First-principles data

Formula; Symmetry; Case; Functional; Resistivity–mean free path product in the basal plane [10⁻¹⁶ Ω m²]; ρ0λ along c [10⁻¹⁶ Ω m²]
InNi2Sb; P-6m2; -; PBE; 7.418; 20.66
rhombohedral Ba2N; R-3m, No. 166; -; PBE; 25.23; 125.2
rhombohedral ordered Hf0.5Ti0.5N; R3m, No. 160; -; PBEsol; 12.88; 12.43
rhombohedral PtCu3; R-3m, No. 166; on the lattice of CoCu3; PBEsol; 6.512; 9.891